HSE run on Al3PtRu2, (101) slab, slab thickness ca. 11 Å, Miller indices {310} in the underlying cubic lattice, Ge substitution at the outermost Al positions finished: theoretical band gap = 0.00 eV